Simulation summary

| Compound | Symmetry | Case | Functional | Remark | Hole mass (harmonic mean over directions) [m_e] |
|---|---|---|---|---|---|
| SnS2 | Fd-3m | -0.8% uniaxial strain along [111] | DFT-PBE | - | 0.779 |
| MgZn2SeTe2 | Cm, No. 8 | - | DFT (LDA) | - | 0.272 |
| Mg2SnSiN4 | Ama2, No. 40 | - | SCAN | - | 1.255 |
| SrPbSn2O6 | Amm2, No. 38 | - | DFT-PBE | doubtful | 1.191 |
| Y2ZnZrO6 | P21/c | - | DFT-PBE | doubtful | 1.218 |
| HfSi5N8 | Pm, No. 6 | - | GFN1-xTB (tight binding) | - | 2.495 |
| Ag2CO3 | P21/m | - | WC | doubtful | 1.145 |
| SnSiO4 | Cmmm, No. 65 | - | PBEsol+U | - | 1.353 |
| SnCO4 | C2/m, No. 12 | - | DFT-r2SCAN | doubtful | 2.338 |
| Ge2PBr | - | 2D sheet | DFT-r2SCAN | doubtful | 0.377 |
| Y2HfTiO7 | Cm, No. 8 | - | PW91 | - | 1.563 |
| LaScGaN3 | P3m1, No. 156 | - | PW91 | - | 0.873 |